## amorphous SiO2 with 4.1 OH per nm², carrying the product of O-H* + Mo(MeCp)(CO)2(NO) → O-Mo(CO)2(NO)* + MeCpH, H2 adsorbed, 1.45 nm² surface unit cell
r²SCAN+rVV10 results
remark: not checked against measurements; one patch of a glass that a learned potential made; the slab has a lower form
molecular ΔE_ads (negative for binding): -0.31 eV

## amorphous Al2O3 with 7.2 OH per nm², carrying the product of Mo(MeCp)(CO)2(NO) → Mo(MeCp)(CO)(NO)* + CO, H2 adsorbed, 1.11 nm² surface unit cell
optB88-vdW//r²SCAN+rVV10 results
remark: not checked against measurements; one patch of a glass that a learned potential made; the slab has a lower form
molecular ΔE_ads (negative for binding): -0.15 eV

## bare W(110), (cyclopentadienyl)tris(dimethylamido)hafnium adsorbed on a full inhibitor layer of ethanethiol (bound by EtSH → C2H5S* + ½ H2; 6.1 per nm²), 1.48 nm² cell
optB88-vdW//r²SCAN+rVV10 results
remark: not checked against measurements
molecular ΔE_ads (negative for binding): -0.74 eV

## amorphous HfO2 with 6.7 OH per nm², tetrakis(dimethylamido)hafnium adsorbed on a full inhibitor layer of octylphosphonic acid (bound by OctPO3H2 + OH* → PC8H17O3* + H* + H2O; 5.0 per nm²), less one molecule per cell,, 1.19 nm² cell
r²SCAN+rVV10 results
remark: not checked against measurements; one patch of a glass that a learned potential made; the reference layer relaxed to a lower form
molecular ΔE_ads (negative for binding): -0.73 eV

## clean Ru(0001), tetrakis(dimethylamido)hafnium adsorbed on a full inhibitor layer of 1-octanethiol (bound by OctSH → C8H17S* + ½ H2; 5.7 per nm²), 1.57 nm² surface unit cell
optB88-vdW//r²SCAN+rVV10 results
remark: not checked against measurements
molecular ΔE_ads (negative for binding): -0.70 eV

## hydroxylated hexagonal La₂O₃(0001) (10.0 OH/nm²), tetrakis(dimethylamido)hafnium adsorbed on a full inhibitor layer of butanethiol (bound by BuSH + OH* → C4H9S* + H2O; 5.8 per nm²), less one molecule per cell,, 1.20 nm² surface unit cell
r²SCAN+rVV10 results
remark: not checked against measurements; the slab has a lower form; the surface has many forms, and lower ones may exist
molecular ΔE_ads (negative for binding): -0.74 eV

## clean Cu(100), tricarbonyl(trimethylenemethane)ruthenium adsorbed on a full inhibitor layer of aniline (bound by aniline → C6H6N* + ½ H2; 3.9 per nm²), less one molecule per cell,, 1.01 nm² surface unit cell
rev-vdW-DF2//r²SCAN+rVV10 results
remark: not checked against measurements
molecular ΔE_ads (negative for binding): -0.58 eV

## amorphous MoO3 with 4.1 OH per nm² (a model of molybdenum's native oxide), bis(ethylcyclopentadienyl)ruthenium adsorbed on a full inhibitor layer of aniline (bound by aniline + OH* → C6H6N* + H2O; 2.7 per nm²), 1.46 nm² cell
r²SCAN+rVV10 results
remark: not checked against measurements; one patch of a glass that a learned potential made
molecular ΔE_ads (negative for binding): -0.94 eV

## bare Ge(100), with buckled dimers (p(2×2)), Si3H8 adsorbed, 1.28 nm² cell
HSE06-D3(BJ)//r²SCAN+rVV10 results
remark: not checked against measurements
molecular ΔE_ads (negative for binding): -1.10 eV

## clean TiN(100), (ethylcyclopentadienyl)(pyrrolyl)ruthenium adsorbed on a full inhibitor layer of bis(dimethylamino)dimethylsilane (bound by SiMe2(NMe2)2 → SiC4H12N* + C2H6N*; 1.1 per nm²), less one molecule per cell,, 1.78 nm² surface unit cell
rev-vdW-DF2//r²SCAN+rVV10 results
remark: not checked against measurements
molecular ΔE_ads (negative for binding): -2.34 eV

## amorphous Ta₂O₅ with 4.7 OH/nm², tetrakis(dimethylamido)hafnium adsorbed on a full inhibitor layer of bis(dimethylamino)dimethylsilane (bound by SiMe2(NMe2)2 + H* → SiC4H12N* + C2H7N; 3.1 per nm²), 1.27 nm² surface unit cell
optB88-vdW//r²SCAN+rVV10 results
remark: not checked against measurements; one patch of a glass that a learned potential made; the slab has a lower form
molecular ΔE_ads (negative for binding): -0.96 eV

## distorted bare cubic TaN(100) surface, bis(ethylbenzene)molybdenum adsorbed, 1.54 nm² surface unit cell
r²SCAN+rVV10 results
remark: not checked against measurements; a structure isn't fully relaxed; the adsorbed molecule has a nearly broken bond; the ideal slab's distortion is peculiar to this cell
molecular ΔE_ads (negative for binding): -1.65 eV

## hydroxylated rutile SnO₂(110), with 4.7 terminal OH and 4.7 bridging OH per nm², MoO2Cl2 adsorbed on a full inhibitor layer of (dimethylamino)trimethylsilane (bound by SiMe3(NMe2) + H* → SiC3H9* + C2H7N; 2.3 per nm²), 1.29 nm² surface unit cell
r²SCAN+rVV10 results
remark: not checked against measurements; sensitive to the slab's thickness
molecular ΔE_ads (negative for binding): -0.38 eV

## hydroxyl-covered wurtzite ZnO(0001) (bridging OH coverage 5.6 nm⁻²), tricarbonyl(trimethylenemethane)ruthenium adsorbed on a full inhibitor layer of (dimethylamino)trimethylsilane (bound by SiMe3(NMe2) + H* → SiC3H9* + C2H7N; 2.8 per nm²), less one molecule per cell,, 1.44 nm² surface unit cell
optB88-vdW//r²SCAN+rVV10 results
remark: not checked against measurements; the polar slab has an unscreened field
molecular ΔE_ads (negative for binding): -0.99 eV

## 2×1 reconstruction of the Si₀.₅Ge₀.₅ (100) surface terminated with one chlorine per dimerized atom, (tert-butyl)phosphine adsorbed, 1.22 nm² surface unit cell
ωB97M-V//r²SCAN+rVV10 results
remark: not checked against measurements; a lower, reacted state exists; one random arrangement of the alloy
molecular ΔE_ads (negative for binding): -0.33 eV